V2CSb in P63/mmc; r²SCAN; RMS Fermi velocity vF,rms: 3.87 10⁵ m/s
rhombohedral Ti4CN3 in R-3m; r²SCAN; RMS Fermi velocity vF,rms: 6.29 10⁵ m/s; a-axis plasma frequency: 6.44 eV; ωp,b: 6.44 eV; Drude plasma frequency for E ∥ c: 5.52 eV; ωp,mid/ωp,min: 1.2
PdGe in Cmcm; r²SCAN; RMS Fermi velocity vF,rms: 7.90 10⁵ m/s; a-axis plasma frequency: 5.88 eV; ωp,b: 4.79 eV; Drude plasma frequency for E ∥ c: 6.69 eV
delta-WN; r²SCAN; RMS Fermi velocity vF,rms: 7.64 10⁵ m/s; a-axis plasma frequency: 8.43 eV; ωp,b: 8.43 eV; Drude plasma frequency for E ∥ c: 8.79 eV
orthorhombic Tm2NiSn6 in Cmmm; r²SCAN; RMS Fermi velocity vF,rms: 7.93 10⁵ m/s; ωp,mid/ωp,min: 1.8
In3SiS4 in I-43m; r²SCAN; RMS Fermi velocity vF,rms: 4.10 10⁵ m/s; a-axis plasma frequency: 2.55 eV; ωp,b: 2.55 eV; Drude plasma frequency for E ∥ c: 2.55 eV
Pt2Au4Zn in I4/mmm; r²SCAN; RMS Fermi velocity vF,rms: 10.87 10⁵ m/s; a-axis plasma frequency: 7.50 eV; ωp,b: 7.50 eV; Drude plasma frequency for E ∥ c: 7.86 eV
MgGa5N6 in P31m; r²SCAN; RMS Fermi velocity vF,rms: 2.45 10⁵ m/s; a-axis plasma frequency: 2.26 eV; ωp,b: 2.26 eV; Drude plasma frequency for E ∥ c: 2.10 eV
tetragonal KBa3Ti2Nb2O12 in P-4m2; r²SCAN; RMS Fermi velocity vF,rms: 4.10 10⁵ m/s; a-axis plasma frequency: 2.58 eV; ωp,b: 2.58 eV; Drude plasma frequency for E ∥ c: 2.55 eV
Cu6Zn6Al in Fmm2; r²SCAN; RMS Fermi velocity vF,rms: 9.94 10⁵ m/s
YScPo2 in P-3m1; r²SCAN; RMS Fermi velocity vF,rms: 3.80 10⁵ m/s; a-axis plasma frequency: 2.23 eV; ωp,b: 2.23 eV; Drude plasma frequency for E ∥ c: 3.68 eV
orthorhombic Sc3HfN4 in Cmmm; r²SCAN; RMS Fermi velocity vF,rms: 8.78 10⁵ m/s; a-axis plasma frequency: 5.22 eV; ωp,b: 5.02 eV; Drude plasma frequency for E ∥ c: 5.21 eV
PbGe2Te4 in R-3m; r²SCAN; RMS Fermi velocity vF,rms: 5.78 10⁵ m/s; a-axis plasma frequency: 4.31 eV; ωp,b: 4.31 eV; Drude plasma frequency for E ∥ c: 4.42 eV
Sn5As6 in R-3m; r²SCAN; RMS Fermi velocity vF,rms: 7.73 10⁵ m/s; a-axis plasma frequency: 5.25 eV; ωp,b: 5.25 eV; Drude plasma frequency for E ∥ c: 4.00 eV
orthorhombic Ti3NiN in Cmcm; r²SCAN; RMS Fermi velocity vF,rms: 2.86 10⁵ m/s; a-axis plasma frequency: 3.55 eV; ωp,b: 2.81 eV; Drude plasma frequency for E ∥ c: 2.81 eV
Ba2MgTaO6 in Fm-3m; r²SCAN; RMS Fermi velocity vF,rms: 1.90 10⁵ m/s; a-axis plasma frequency: 1.81 eV; ωp,b: 1.81 eV; Drude plasma frequency for E ∥ c: 1.81 eV
orthorhombic Ba2YGa in Cmcm; r²SCAN; RMS Fermi velocity vF,rms: 3.02 10⁵ m/s; a-axis plasma frequency: 1.80 eV; ωp,b: 0.45 eV; Drude plasma frequency for E ∥ c: 1.76 eV
GaGe2 in I41/amd; r²SCAN; RMS Fermi velocity vF,rms: 7.96 10⁵ m/s; a-axis plasma frequency: 5.12 eV; ωp,b: 5.12 eV; Drude plasma frequency for E ∥ c: 3.59 eV
cubic W3Al in Pm-3n; r²SCAN; RMS Fermi velocity vF,rms: 5.72 10⁵ m/s; a-axis plasma frequency: 4.64 eV; ωp,b: 4.64 eV; Drude plasma frequency for E ∥ c: 4.64 eV
gamma-Cu3Sn in Fm-3m; r²SCAN; RMS Fermi velocity vF,rms: 12.71 10⁵ m/s; a-axis plasma frequency: 7.90 eV; ωp,b: 7.90 eV; Drude plasma frequency for E ∥ c: 7.90 eV
cubic Y3S4 in Pm-3m; r²SCAN; RMS Fermi velocity vF,rms: 8.21 10⁵ m/s; a-axis plasma frequency: 3.87 eV; ωp,b: 3.87 eV; Drude plasma frequency for E ∥ c: 3.87 eV
tetragonal Y2MgAu6 in I4/mmm; r²SCAN; RMS Fermi velocity vF,rms: 7.81 10⁵ m/s; a-axis plasma frequency: 5.17 eV; ωp,b: 5.17 eV; Drude plasma frequency for E ∥ c: 4.92 eV
HfCuSn in P63mc; r²SCAN; RMS Fermi velocity vF,rms: 4.98 10⁵ m/s; a-axis plasma frequency: 2.30 eV; ωp,b: 2.30 eV; Drude plasma frequency for E ∥ c: 4.81 eV
trigonal Po2Te in P-3m1; r²SCAN; RMS Fermi velocity vF,rms: 12.52 10⁵ m/s; a-axis plasma frequency: 7.22 eV; ωp,b: 7.22 eV; Drude plasma frequency for E ∥ c: 7.58 eV